tetragonal Zr2Cd3 (I4/mmm), (001) surface plane, slab: large | RPBE (remark: relaxed again to a volume 10% larger than its try's) | DFT (RPBE) adsorption energy for H* 0.27 eV | adsorption energy of OH calculated with the RPBE functional -0.06 eV | ΔE_H* − ΔE_OH* from RPBE 0.33 eV